First-principles data

AlBa2PPd6 in No. 166 was studied in DFT-r2SCAN, where its worst-axis resistivity scaling figure of merit ρ0 × λ equals 589 ×10⁻¹⁶ Ω m².
Within DFT-r2SCAN, Fe2Ni3Rh4 in No. 12 is found to have a worst-axis resistivity scaling figure of merit ρ0 × λ of 14.5 ×10⁻¹⁶ Ω m² and a transport spin polarization of 32 %.
Within DFT-r2SCAN, La2Ag3AuGa4 in P-4m2 is found to have a worst-axis resistivity scaling figure of merit ρ0 × λ of 18.1 ×10⁻¹⁶ Ω m².
Within DFT-r2SCAN, N6ScY2Zr3 in No. 12 is found to have a worst-axis resistivity scaling figure of merit ρ0 × λ of 12.9 ×10⁻¹⁶ Ω m².
CrMoW in No. 156 was studied in DFT-r2SCAN, where its worst-axis resistivity scaling figure of merit ρ0 × λ equals 10.3 ×10⁻¹⁶ Ω m² and its transport spin polarization equals -30 %.
Within DFT-r2SCAN, AlC2SbTi4 in No. 187 is found to have a worst-axis resistivity scaling figure of merit ρ0 × λ of 63.9 ×10⁻¹⁶ Ω m².
PScSeZr in No. 160 was studied in DFT-r2SCAN, where its worst-axis resistivity scaling figure of merit ρ0 × λ equals 85.8 ×10⁻¹⁶ Ω m².
Within DFT-r2SCAN, LaNi3 in R-3m is found to have a worst-axis resistivity scaling figure of merit ρ0 × λ of 27.0 ×10⁻¹⁶ Ω m² and a transport spin polarization of 21 %.